DFT results

compound, symmetry, case, functional, remark, result
ScPdGa5, P4/mmm, -, r2SCAN, -, softest optical mode frequency at q = 0 (negative if unstable) 88.32 cm⁻¹
IrInS, Pmn21, -, MACE-MPA-0 (machine-learned potential), doubtful: it relaxed to a cell whose proportions differ from the given one's by over 8%, softest optical mode frequency at q = 0 (negative if unstable) 66.08 cm⁻¹
Mn4GaAl, Cmmm, -3.6% biaxial strain in the (001) plane, r2SCAN, -, softest optical mode frequency at q = 0 (negative if unstable) 207.2 cm⁻¹
chalcopyrite CuGaSe2, -, P = 1 GPa, r2SCAN, -, "softest optical mode frequency at q = 0 (negative if unstable) 64.55 cm⁻¹; average lattice thermal conductivity at room temperature 9.631 W/mK; κL perpendicular to c at room temperature 9.262 W/mK; c-axis lattice thermal conductivity at room temperature 10.37 W/mK; mean phonon thermal conductivity κph at room temperature, excluding phonon-isotope scattering 9.725 W/mK"
In4BSb5, Imm2, -, PET-OMAD-S (machine-learned potential), -, softest optical mode frequency at q = 0 (negative if unstable) 31.21 cm⁻¹
CaHfO3, Cmcm, -, HSE06, -, softest optical mode frequency at q = 0 (negative if unstable) 60.86 cm⁻¹
Ga3AlN2As2, R3m, -, PBEsol, -, softest optical mode frequency at q = 0 (negative if unstable) 51.47 cm⁻¹
Hg2Zn3S2Te3, R3m, +1.5% shear strain between [1-100] and [11-20], Stillinger-Weber (force field), -, softest optical mode frequency at q = 0 (negative if unstable) 28.60 cm⁻¹
WRh2Al3, P4/mmm, -, PET-MAD-S 1.6 (machine-learned potential), -, softest optical mode frequency at q = 0 (negative if unstable) 107.8 cm⁻¹
InHCl, I4/mmm, at 2 GPa, PET-OMAD-S (machine-learned potential), -, softest optical mode frequency at q = 0 (negative if unstable) 35.90 cm⁻¹
Rh2CuZn3, Cmmm, -, HSE06, -, softest optical mode frequency at q = 0 (negative if unstable) 82.19 cm⁻¹
GaSeI, C2/m, -, rVV10, -, softest optical mode frequency at q = 0 (negative if unstable) 30.90 cm⁻¹